First-principles data

Sn2PbSe2Te in P3m1, #156 by r2SCAN+rVV10 (remark: doubtful: it includes the strain energy of another functional's geometry) => heat of formation -0.5 eV/atom
magnesium zinc selenide (MgZnSe2) in Cm, #8, neutral Mg-on-Zn antisite (site 2 of 3), 24-atom simulation cell by DFT-LDA => calculated maximum gap around the Fermi energy 1.692 eV, calculated HOMO-LUMO gap 1.692 eV
cesium zinc arsenide (Cs4ZnAs2) in R-3m, #166, neutral Cs vacancy (4-fold site), 28-atom simulation cell by GGA-PBEsol (remark: doubtful) => net μ_spin per cell 0.193 Bohr magnetons, maximum site-projected spin moment 0.011 Bohr magnetons
Zn3S2Se in P31m, #157, Sb atom occupying a Zn lattice site (next to 4 S), x_Sb = 5.56% by r²SCAN => net μ_spin per cell 1 Bohr magnetons, maximum site-projected spin moment 0.309 Bohr magnetons
InHf2C MAX phase by MS2 => DOS near EF (about ±0.4 eV) 0.275 states/eV per atom
Sn3GeO8 in Pmmm, #47, N atom occupying an O lattice site (site 4 of 4), 1 of 16 replaced by PBEsol+D3(BJ) => net μ_spin per cell 1 Bohr magnetons, maximum site-projected spin moment 0.737 Bohr magnetons
NbW4Mo intermetallic in P3m1, #156, (11-20) facet, 6.7 Å thick by HSE => workfunction 4.8 eV
BeSiAs2 in Pmn21 by HSE (remark: doubtful) => directionally averaged hole effective mass (harmonic mean) 0.403 m0
Cu2ZnGeS2Te2 in Fmm2, Al substituting for Ge, 1 in 4 by r²SCAN => DOS near EF (about ±0.4 eV) 0.166 states/eV per atom
Cd3Zn3S2SeTe3 in Cm, #8 by r²SCAN => average electron effective mass 0.12 m0
Nb4W3 in R-3m by MACE-MPA-0 (machine-learned potential) => mean atomic volume 17 Å^3/atom
MgY5Sc4 in P4/mmm, (110) surface, 7.3 Å film by GGA-PBEsol => ⟨dNN⟩ 3.196 Å, film thickness (nucleus to nucleus) 4.847 Å, min. internuclear distance 3.080 Å
platinum vanadium sulfide (PtV2S6) in C2/m, #12 by PBEsol+DMFT => calculated energy gap 0.0 eV
ZnCu2SiS2Se2 in C2, #5, I atom occupying a S lattice site, 1 of 8 replaced by r2SCAN50 (remark: doubtful) => calculated maximum gap around the Fermi energy 3.145 eV
Ba3Se2Po in P-3m1, #164, (10-10) facet, 4.1 Å thick by PET-MAD-S 1.6+D3(BJ) (machine-learned potential) => E_surf 0.7 J/m²
scheelite-type WSrO4 by GGA-PBEsol => elastic stiffness constant C44 31.15 GPa, Poisson's ratio (Voigt–Reuss–Hill average) 0.306, speed of sound (longitudinal, polycrystalline) 4.220 km s⁻¹, transverse elastic wave velocity in the polycrystal 2.230 km s⁻¹, Debye temperature from elastic constants 304.5 K
Ta5Rh intermetallic in P4/mmm, #123, Mn atom occupying a Ta lattice site (site 2 of 3), 1 of 20 replaced by AM05 => DOS near EF (about ±0.4 eV) 0.887 states/eV per atom, degree of spin polarisation around EF 5.98 %, net μ_spin per cell 3.435 Bohr magnetons, maximum site-projected spin moment 3.147 Bohr magnetons
Al4GaAsSb4 in R3m, #160 by HISS => calculated minimum direct band gap 0.630 eV, directionally averaged hole effective mass (harmonic mean) 0.190 m0
MgTi4Rh5 in P4/mmm, (110) surface, 8.8 Å film by r2SCAN+SOC => workfunction 4.3 eV
La2NiSb in Pnma, (010) surface, 9.0 Å film by HSE => workfunction 3.1 eV
rubidium indium iodide (Rb3InI4) in Cmmm, #65, Tl atom occupying a Rb lattice site (site 1 of 2), 1 of 12 replaced by DSH => calculated maximum gap around the Fermi energy 4.749 eV, calculated HOMO-LUMO gap 4.749 eV
Pt2Se3Te in Pm, #6, Br atom occupying a Te lattice site, 1 of 4 replaced by BEEF-vdW => DOS near EF (about ±0.4 eV) 0.356 states/eV per atom
zirconium nickel boride (ZrNiB4) in Cmmm, #65 by GGA-PBEsol => Debye temperature from elastic constants 836.9 K
Zn2Cd3SeTe4 in I-4m2, #119, (100) facet, 8.8 Å thick by HSE => E_surf 0.2 J/m²
CaPtZn3 intermetallic, (110) thin film, ~10 Å slab cut parallel to the {112} planes of the tetragonal parent structure by GGA-PBEsol => calculated energy gap 0.0 eV
thallium indium iodide (Tl4InI5), (010) thin film, thickness ≈ 10 Å, Ag substituted for the outermost In by r²SCAN => conduction band minimum below the vacuum level 2.9 eV
lithium lutetium sulfide (LiLuS2) in I4_1/amd, #141 by GGA-PBEsol => elastic stiffness constant C33 84.88 GPa, elastic stiffness constant C44 36.31 GPa, Poisson's ratio (Voigt–Reuss–Hill average) 0.216, speed of sound (longitudinal, polycrystalline) 4.728 km s⁻¹, transverse elastic wave velocity in the polycrystal 2.845 km s⁻¹, Debye temperature from elastic constants 352.3 K
Nb2Si3C5 in P3m1, #156, N atom occupying a C lattice site (site 3 of 5), 1 of 20 replaced by HSE => DOS near EF (about ±0.4 eV) 0.227 states/eV per atom
Ge5Si7 in P2, #3, neutral Si vacancy (site 2 of 5), in the germanium-rich limit, using a cell of 48 atoms by r²SCAN => E_form 3.5 eV
La6SnBi in P4/mmm by r2SCAN+SOC => DOS near EF (about ±0.4 eV) 1.187 states/eV per atom
lanthanum yttrium antimonide (La3YSb4) in Cmmm, #65, neutral Sb vacancy (next to 4 La and 2 Y), 32-atom host supercell, chemical potentials taken from the elemental phases by r²SCAN => E_form 3.5 eV
LaIn3Bi2 in C2/c, (001) surface, 9.2 Å film by r2SCAN+SOC => DOS near EF (about ±0.2 eV) 0.393 states/eV per atom